formula & space group & method & calculated band gap [eV] \\
\hline
rhombohedral rubidium niobate & R3m, rhombohedral & DSH & 5.06 \\